DFT results

According to B3LYP-D4/C-PCM with 12 explicit outer waters, aqueous [VO(O2)2(OH)]²⁻ (roughly pentagonal pyramidal, singlet, ligand bound by 4 O; ligand, in any protonation state: peroxide) has an average V–O(ligand) bond length of 1.892 Å, a V–oxo bond length (avg.) of 1.604 Å, a mean V–O(hydroxo) distance of 1.948 Å, a number of hydrogen bonds donated to outer-sphere water molecules of 1 and a no. of H-bonds accepted from outer H₂O of 8. According to B3LYP-D4/C-PCM with 12 explicit outer waters, aqueous-phase [VO(H3SiO4)(OH)(H2O)3]+ (octahedral, singlet, ligand bound by 1 O, protonated at O ×3; ligand, in any protonation state: silicate) has an average V–O(ligand) bond length of 1.812 Å, a V–oxo bond length (avg.) of 1.572 Å, a mean V–O(hydroxo) distance of 1.765 Å, a V–water bond distance (avg.) of 2.198 Å, a number of hydrogen bonds donated to outer-sphere water molecules of 8 and a no. of H-bonds accepted from outer H₂O of 4.